DFT results

When a neutral Te vacancy in ordered CdTe0.5Se0.5 in P-4m2, #115 (32 atoms per supercell, pure elements as reference) is calculated with PBE+D3, the defect formation enthalpy ΔH_f is 2.49 eV.
We ran MACE-MPA-0 (machine-learned potential) on the lithium strontium nitride Li4SrN2 in I41/amd, #141 and found that its V/N is 13.9 Å3/atom.
We ran DFT (PBE) on Al3Cu intermetallic in Pm-3m, #221 (remark: doubtful: it includes the strain energy of another functional's geometry) and found that its mixing enthalpy (reference states: Al and Cu, both in space group Fm-3m) is -41.56 meV/atom.
We ran BLYP on a Mo-for-Ta substitution in tantalum niobium oxide TaNbO5 in Pmc21, #26 (sublattice concentration 1/4) (remark: doubtful: it includes the strain energy of another functional's geometry) and found that its substitutional energy is 3.89 eV.
We ran DFT (r2SCAN) on a film, in (110) orientation, of aluminum arsenide (~14 Å thick, outermost As replaced by Sb) and found that its IP is 4.99 eV.
When a neutral Ru vacancy (14-fold site) in Ru3Rh2NiAl6 in C2/m (24-atom cell) is calculated with DFT (PBE), the density of states within about 0.4 eV of the Fermi energy is 0.318 states/eV per atom.
When a sheet of BiNbC2 in R3m (2 layers) is calculated with DFT (PBE) (remark: doubtful), the electron work function is 5.80 eV.
When the (100) face of magnesium cobalt oxide MgCo3O4 in C2/m, #12 (14.3 Å thick layer) is calculated with DFT (PBEsol) (remark: not the ground state), the nearest-neighbor distance averaged over all atoms is 1.982 Å, the vertical distance between the film's topmost and bottommost nuclei is 13.28 Å and the shortest nearest-neighbor distance is 1.812 Å.
When scheelite lutetium orthovanadate is calculated with DFT (r2SCAN), the formation energy per atom is -3.26 eV atom⁻¹.
We ran MACE-MPA-0 (machine-learned potential) on the lutetium scandium aluminum oxide Lu2ScAlO6 in R3, #146 and found that its V/N is 11.9 Å3/atom.
When the (110) surface of zinc-blende CuCl in F-43m (17.3 Å film) is calculated with PBE+D3(BJ) (remark: doubtful: the cells may differ in a second way, such as a distortion that only some of them made, so their differences needn't come from the stated change), the EA is 3.81 eV.
We ran DFT (PBE) on a neutral Mo vacancy in ordered W0.5Mo0.5SSe in P3m1, #156 (24 atoms per supercell, pure elements as reference) (remark: doubtful: it includes the strain energy of another functional's geometry) and found that its defect formation enthalpy ΔH_f is 5.53 eV.
When an isolated sheet of ordered GaTe0.25Se0.75 in P2/m, #10 (1L) is calculated with HSE06@PBE, the calculated E_gap is 2.41 eV.
When the ordered CuIn0.5Al0.5O2 (10-10) surface in P-3m1, #164 (8.0 Å thick layer) is calculated with PBE+D3(BJ) (remark: doubtful: it includes the strain energy of another functional's geometry), the surface energy is 0.92 J m-2.
When a Zr-for-Hf substitution (site 1 of 2) in Hf3Si3P8 in Imm2, #44 (sublattice concentration 1/6) is calculated with optB88-vdW (remark: doubtful: it includes the strain energy of another functional's geometry), the substitutional energy is 0.09 eV.
When an Al-for-Zn substitution in ZnSnPAs in Pmm2, #25 (sublattice concentration 1/8) is calculated with DFT (PBE), the calculated occupied-unoccupied gap is 0.000 eV.